DFT results

According to rVV10, an isolated sheet of AlGaS₃ (Cmc2₁) (1-layer) has an E_vac − E_VBM of 6.89 eV.